Simulation summary

According to PET-OMat-S (machine-learned potential), a neutral Mo-on-Te antisite (Mo(Te)) (site 3 of 3) in MoVSeTe3 (P3m1) (24-atom supercell, elemental reference states) (remark: doubtful: it includes the strain energy of another functional's geometry) has a defect formation energy of 3.9 eV.

At the r2SCAN level, the neutral Li interstitial (Li(i)) in AlIn3P4 (P-43m) (32-atom supercell, elemental reference states) shows a defect formation energy of 0.5 eV.

According to PBEsol, a neutral vacancy on the Hf sublattice (VHf) in hafnium titanate (P21) (24-atom supercell, elemental reference states) has a defect formation energy of 16.5 eV.

According to PET-OMat-S+D3(BJ) (machine-learned potential), a neutral In-on-Ga antisite in In3GaSe3S (P3m1) (32-atom cell, from the pure elements) has a defect formation energy of 0.0 eV.

According to SevenNet-0 (machine-learned potential), a neutral Ga vacancy (site 4 of 4) in Ga2AlAs3 (P1) (24-atom cell, from the pure elements) has a defect formation energy of 2.2 eV.

According to r2SCAN, a neutral vacancy on the Zr sublattice (VZr) (site 1 of 3) in HfZr3N4 (C2/m) (32-atom supercell, elemental reference states) has a defect formation energy of 2.3 eV.

According to PBE, a neutral S vacancy in PbSnSTe (R3m) (28-atom cell, from the pure elements) has a defect formation energy of 1.9 eV.

According to PET-MAD-S 1.6 (machine-learned potential), a neutral Si vacancy (next to 2 Hf, 6 Si and 2 Ti) in HfTiSi4 (Amm2) (under -2.4% of biaxial strain in the (010) plane (on the ordered crystal's own axes), 30-atom cell, from the pure elements) has a defect formation energy of 1.4 eV.

According to PBEsol, the neutral H interstitial (H(i)) in fcc copper (27-atom supercell, elemental reference states) has a defect formation energy of 0.3 eV.

At the SevenNet-0+D3(BJ) (machine-learned potential) level, a neutral N vacancy (site 3 of 5) in YSc3AlN5 (R3m) (30-atom cell, from the pure elements) shows a defect formation energy of 3.0 eV.

At the rev-vdW-DF2 level, a neutral Mo-on-S antisite (next to 3 Mo) in ZrMoS4 (P-6m2) (24-atom cell, from the pure elements) shows a defect formation energy of 3.9 eV.

At the MS2 level, a neutral As-on-Zn antisite (AsZn) in RbZn4As3 (P4/mmm) (32-atom supercell, elemental reference states) (remark: doubtful: it includes the strain energy of another functional's geometry) shows a defect formation energy of 1.7 eV.

According to r2SCAN, a neutral N vacancy in ZrN (P63/mmc) (36-atom cell, N-rich) has a defect formation energy of 3.7 eV.

According to WC, a neutral vacancy on the Sb sublattice (VSb) (next to 3 Cd and 1 Sn) in CdSnSb2 (P3m1) (36-atom supercell, elemental reference states) (remark: doubtful: it includes the strain energy of another functional's geometry) has a defect formation energy of 0.9 eV.

According to PET-OMat-S (machine-learned potential), a neutral Al-on-Zr antisite (AlZr) (site 1 of 3) in Zr5Al2C3 (R-3m) (30-atom supercell, elemental reference states) has a defect formation energy of 3.7 eV.

At the PET-OMAD-S (machine-learned potential) level, a neutral vacancy on the Si sublattice (VSi) (next to 4 Ge) in Ge5Si2C (P3m1) (-0.5% biaxial epitaxial strain on (0001) (ordered-phase indexing), 32-atom simulation cell, elemental phases as reference) shows a defect formation energy of 1.6 eV.